1. reaction Ni(Me-amd)* → Ni* + Me-amd* on Al/Ni-terminated NiAl(110) precovered with 12.8 Al per nm², 0.94 nm² cell, Me-amd: N,N'-dimethylacetamidinate: r2SCAN+rVV10//rev-vdW-DF2 (remark: the same calculation in rev-vdW-DF2 missed its lab check on clean surfaces' barriers; the surface itself rearranges) Ea from the adsorbed reactant 0.31 eV, reverse barrier referenced to the products adsorbed separately 0.79 eV, transition-state destabilisation relative to the clean surface, both energies referenced to the gas (positive = less stable) -2.12 eV
2. side-chain bond scission in cyclo[C(C(CH2)2)CCHC(CH3)CHCH]* to form cyclo[C(C(CH)(CH2))CCHC(CH3)CHCH]* and H* on Ru(10-15): rev-vdW-DF2 (remark: this method missed its lab check) Ea from the adsorbed reactant 0.45 eV
3. elementary step RuH2(PF3)4* → RuH(PF3)4* + H* on the Ru/Si-terminated (110) surface of RuSi in the CsCl structure type: rev-vdW-DF2 (remark: this method missed its lab check) Ea from the adsorbed reactant 0.25 eV, apparent activation energy relative to the gas-phase reactant -0.59 eV
4. the reaction IrH(PF3)3* → Ir(PF3)3* + H* on Si-terminated IrSi(011) (axes b < a < c): rev-vdW-DF2 (remark: this method missed its lab check) Ea from the adsorbed reactant 0.01 eV
5. decomposition of SiH3SiH2* to SiH3* + SiH2* on the Si-terminated (10-11) facet of hexagonal-phase MoSi2: r2SCAN+rVV10//rev-vdW-DF2 (remark: the same calculation in rev-vdW-DF2 missed its lab check; a bond is so stretched that an adsorbate may be little more than its pieces; further bonds break past the saddle) Ea from the adsorbed reactant 0.37 eV
6. the reaction SiN(C(CH3)(NCH3))(CH3)* → Me-amd* + Si* on Ni/Si-terminated NiSi(111), Me-amd: N,N'-dimethylacetamidinate: r2SCAN+rVV10//rev-vdW-DF2 (remark: the same calculation in rev-vdW-DF2 missed its lab check; the surface itself rearranges) Ea from the adsorbed reactant 0.71 eV
7. reaction Ti(CH3CH(CH3)O)4* → Ti(CH3CH(CH3)O)3* + CH3CH(CH3)O* on Si-terminated C54-TiSi2(111): RPBE//rev-vdW-DF2 (remark: the reactant is unbound in this method, so this means little) Ea from the adsorbed reactant 1.03 eV
8. splitting of chemisorbed SiF3 into adsorbed SiF2 and a fluorine adatom on Si-terminated WSi2(112) with the tetragonal structure: optB88-vdW//rev-vdW-DF2 (remark: the same calculation in rev-vdW-DF2 missed its lab check; the saddle has no imaginary mode on a rigid slab) Ea from the adsorbed reactant 0.46 eV
9. the reaction (Cp)* → CHCHCHCHCH* on Rh(111): RPBE//rev-vdW-DF2 Ea from the adsorbed reactant 1.23 eV
10. surface reaction CH2CHC(C)O_ads → CHCHC(C)O_ads + H_ads on single-crystal Mo(321): rev-vdW-DF2 (remark: this method missed its lab check) Ea from the adsorbed reactant 0.32 eV
11. AlH2F(ads) → AlH2(ads) + F(ads) on RhAl(110) with mixed Al/Rh termination: RPBE//rev-vdW-DF2 (remark: the saddle has no imaginary mode on a rigid slab) Ea from the adsorbed reactant 1.55 eV, apparent activation energy relative to the gas-phase reactant -1.03 eV
12. dissociation of adsorbed BHOC(CH3)(CHC(CH3)(O)) into acac* and BH* on Cu(111), acac: acetylacetonate: RPBE//rev-vdW-DF2 Ea from the adsorbed reactant 1.01 eV
13. the reaction N2* → 2 N* on Hf/N-terminated HfN(100): RPBE//rev-vdW-DF2 (remark: the program warned about an electronic state; a much lower path may exist; an earlier saddle may be higher) Ea from the adsorbed reactant 3.02 eV, apparent activation energy relative to the gas-phase reactant 2.67 eV
14. Ta(HF)(NH)F3* dissociation into Ta(NH)F3* + HF* on the nitrogen-terminated (10-11) surface of ε-TaN: rev-vdW-DF2 (remark: this method missed its lab check; a reactant or product has no intact minimum) Ea from the adsorbed reactant 0.74 eV
15. surface reaction CH3NHCH2_ads → CH3NHCH_ads + H_ads on single-crystal W(110): RPBE//rev-vdW-DF2 Ea from the adsorbed reactant 0.57 eV
16. surface reaction CHCCHC_ads → CCHCC_ads + H_ads on single-crystal Co(0001): r2SCAN+rVV10//rev-vdW-DF2 (remark: the same calculation in rev-vdW-DF2 missed its lab check; its magnetic state may differ from rev-vdW-DF2's) Ea from the adsorbed reactant 1.31 eV